{"compound": "scandium phosphate", "space_group": "Cmmm", "method": "PBEsol", "CBM effective mass [m_e]": 0.52}
{"compound": "Sc2AgGa3", "space_group": "P3m1", "method": "r2SCAN", "formation energy from the elements [eV per atom]": -0.57}
{"compound": "In2Al2NSb3", "space_group": "Pmm2", "method": "r2SCAN", "length of lattice vector a [angstrom]": 4.052, "b [angstrom]": 8.666, "unit-cell edge length c [angstrom]": 5.884, "ρ_calc [g/cm³]": 5.327, "average nearest-neighbor distance ⟨dNN⟩ [angstrom]": 2.407, "mean separation ⟨d⟩ between aluminum and its 2 closest neighbors [angstrom]": 2.395}
{"compound": "CdInSbSe", "space_group": "R3m", "system": "on the lattice of CdInAsSe", "method": "HSE06", "computed direct gap Eg,dir [eV]": 0.548}
{"compound": "Pd7Zn", "space_group": "Fm-3m", "system": "on the lattice of Au7Zn", "method": "MS2", "electronic DOS in a window of about ±0.2 eV centered on the Fermi energy [states/eV per atom]": 1.644}
{"compound": "intermetallic TiPtAl5", "space_group": "P4/mmm", "method": "PBEsol", "formation energy from the elements [eV per atom]": -0.53}
{"compound": "intermetallic Nb5Ru", "space_group": "P4/mmm", "method": "HSE03", "electronic DOS in a window of about ±0.2 eV centered on the Fermi energy [states/eV per atom]": 0.720}
{"compound": "Zr2AsPTeSe", "space_group": "Cm", "method": "LDA", "computed VBM–CBM gap [eV]": 0.00}
{"compound": "LiMgBN2", "space_group": "I-4m2", "method": "PBEsol", "lowest optical-branch frequency at the BZ center (negative for an imaginary mode) [cm⁻¹]": 250.5}
{"compound": "zinc zirconate", "space_group": "R-3", "system": "lattice parameters set to ZnTiO3 values", "method": "r2SCAN", "static dielectric constant κ": 14.7}
{"compound": "Al3BN4", "space_group": "P-43m", "system": "under 1.5 GPa", "method": "r2SCAN+D4", "static dielectric constant κ": 9.5}
{"compound": "barium hexafluorotitanate", "space_group": "Fm-3m", "method": "PET-MAD-S 1.6 (machine-learned potential)", "mean atomic volume [Å^3/atom]": 22.5}
{"compound": "In4PN2Sb", "space_group": "P-4m2", "method": "r2SCAN+SOC", "mean atomic volume [Å^3/atom]": 22.0}
{"compound": "lead zinc sulfide Pb4ZnS5", "space_group": "R-3m", "method": "HSE06", "lowest optical-branch frequency at the BZ center (negative for an imaginary mode) [cm⁻¹]": -52.13}
{"compound": "Zn5SeTe4", "space_group": "I-4m2", "method": "PET-OMat-S (machine-learned potential)", "incompressibility [GPa]": 45}
{"compound": "barium palladium phosphide BaPd2P2", "space_group": "I4/mmm", "method": "PBEsol", "C33 [GPa]": 75.86, "C44 [GPa]": 35.83, "direction-averaged Drude plasma frequency [eV]": 4.681, "intraband plasma frequency ωp (E ∥ ab) [eV]": 5.248, "Drude plasma frequency for light polarized along c [eV]": 3.263, "direction-averaged resistivity scaling figure of merit (ρ0λ) [10⁻¹⁶ Ω m²]": 12.00}